compound & space group & system & method & calculated band gap Eg [eV] \\
\hline
ordered CsPbCl1.5I1.5 & Pmm2 & pressure: 1.5 GPa & PBE+rVV10L & 1.75 \\